DFT results

We ran PBE on CoV$_2$P$_2$ (space group Pnnm, #58) and found that its cell parameter a is 7.280 angstrom, its b-axis length is 10.42 angstrom and its c lattice constant is 3.267 angstrom.
When Cd$_6$SSe$_2$Te$_3$ (space group Cm, #8) ((001)-plane biaxial strain: -2.25%) is calculated with GLLB-SC, the calculated smallest direct gap is 0.825 eV.